First-principles data

GGA-PBEsol gives FeRu in P63/mmc a magnetization M of 0.00 μ_B/atom.
HSE gives CaPt3O6 in Cmmm a calculated smallest direct gap of 1.11 eV.
r²SCAN gives Mn2Al2O7 in P2/m (remark: the magnetic order is undecided) a maximum local moment m<sub>max</sub> of 2.47 μB, a magnetization of 0.17 T and an energy of the lowest non-ferromagnetic order relative to the ferromagnetic state of -22 meV per magnetic atom.
r2SCAN+rVV10 predicts that triclinic Fe<sub>2</sub>NiSe<sub>3</sub> in P-1 has a formation energy per atom of -0.33 eV atom⁻¹.
r2SCAN+rVV10 gives BaY2Mo4O16 in C2/c a magnetization M of 0.00 μ_B/atom.
r2SCAN+rVV10 predicts that zinc telluride has a formation energy per atom of -0.53 eV atom⁻¹. When it is measured, the formation enthalpy is -120 kJ/mol, or -0.624 eV/atom (zincblende (B3), 298 K).
r²SCAN predicts that the (001) surface of BaMgO2 in Pnma has an E<sub>vac</sub> − E<sub>VBM</sub> of 4.63 eV.
r²SCAN predicts that hexagonal Ni<sub>3</sub>Mn in P6<sub>3</sub>/mmc has a maximum local moment m<sub>max</sub> of 3.58 μB, a magnetization of 1.47 T, a magnitude of the spin polarization at the Fermi level of 55 % and an energy of the lowest non-ferromagnetic order relative to the ferromagnetic state of 71 meV per magnetic atom. In experiments on Ni3Mn (Cu3Au type, ordered, Pm-3m), the ordered moment is 3.18 μB (for Mn, 298 K, neutron diffraction). In experiments on Ni3Mn (L1_2, Pm-3m), the saturation magnetisation is 1 T.
r2SCAN+U gives monoclinic nickel(II) phosphate in P2<sub>1</sub>/c a formation energy per atom of -1.97 eV atom⁻¹.
r²SCAN predicts that rhombohedral SnIrNiMnV<sub>4</sub> in R3m has a maximum local moment m<sub>max</sub> of 2.68 μB, a magnetization of 0.00 T and a magnitude of the spin polarization at the Fermi level of 0.00 %.
r2SCAN+U gives tetragonal Cu<sub>8</sub>Lu<sub>3</sub>O<sub>16</sub> in P-4 a maximum local moment m<sub>max</sub> of 0.24 μB, a magnetization of 0.00 T and an energy of the lowest non-ferromagnetic order relative to the ferromagnetic state of -3 meV per magnetic atom.
r²SCAN predicts that Ba2FeCoZn2As4 in P-4m2 has a theoretical density of 6.20 g/cm^3, a formation energy with respect to competing phases of 42 meV per atom, a cohesion energy of 3.51 eV atom⁻¹ and a DOS at the Fermi level of 0.04 per eV per atom.
r2SCAN+rVV10 gives hexagonal WRuCoTe<sub>6</sub> in P6<sub>3</sub>mc (remark: the magnetic order is undecided) a magnetization M of 0.07 μ_B/atom.
r²SCAN gives tetragonal Ta<sub>6</sub>GeBi in I4/mmm a magnetization M of 0.00 μ_B/atom.
r2SCAN+rVV10 gives trigonal Zn<sub>2</sub>MnP<sub>2</sub> in P-3m1 a theoretical density of 4.94 g/cm^3 and a cohesion energy of 3.08 eV atom⁻¹.
r²SCAN predicts that triclinic Ca<sub>5</sub>MgFe<sub>4</sub>C<sub>12</sub>O<sub>36</sub> in P-1 has a bulk modulus K of 55 GPa.